Q: What does r²SCAN+rVV10 give for 3-atom tantalum cluster on the (110) surface of molybdenum (minimum-energy surface-parallel geometry)?
A: The shortest Ta-Ta internuclear distance in the cluster is 2.73 Å, the distance to the nearest surface Mo atom is 2.50 Å, the overall charge state of the cluster from Bader charge analysis is 0.54 e, the cluster-projected net spin moment, Hirshfeld scheme is 0.0 μ_B and the metal–support adhesion energy of the whole cluster, with the free cluster held in its adsorbed shape (positive if bound) is 15.16 eV.

Task: estimate the HSE06 (partly with r²SCAN force constants) + T-matrix and Boltzmann transport result for a Cl atom occupying a C lattice site in beta-carborundum (q = +1, defect density 1×10²⁰ cm⁻³, RTA at 300 K, without phonon-carrier scattering) (remark: the same calculation in r2SCAN missed its lab check on dopants that give free carriers; the defect's scattering is probably a little low; may not be converged in the phonon mesh; from a small supercell, whose images affect the defect strongly).
Answer: vibrational frequency below which modes carry 50% of the phonon heat flux 2.2 THz and cutoff phonon mean free path for 50% accumulation of κ$_{lat}$ 2500 nm

Task: estimate the r²SCAN+rVV10 result for an unsupported 12-cation-layer HfO$_{2}$ (100) slab cleaved from the monoclinic P21/c phase (clean slab) (remark: not checked against measurements).
Answer: cation Bader charge averaged over cation layer 1 on both sides (layer 1 = outermost) 2.57 e, cation Bader charge averaged over cation layer 2 on both sides (layer 1 = outermost) 2.64 e, cation Bader charge averaged over cation layer 3 on both sides (layer 1 = outermost) 2.65 e, cation Bader charge averaged over cation layer 4 on both sides (layer 1 = outermost) 2.65 e, cation Bader charge averaged over cation layer 5 on both sides (layer 1 = outermost) 2.65 e and cation Bader charge averaged over cation layer 6 on both sides (layer 1 = outermost) 2.65 e

Task: estimate the r²SCAN+rVV10 result for HCl adsorbed on β-Si3N4(0001) with 6.0 NH2 and 6.0 NH per nm² (coverage 0.67 per nm², reacted: split into Cl (unbound) and H (on N), 1 Cl-H bond opened) (remark: not checked against measurements; other products may be lower).
Answer: reactive adsorption energy relative to the gas-phase molecule (negative = exothermic) -1.07 eV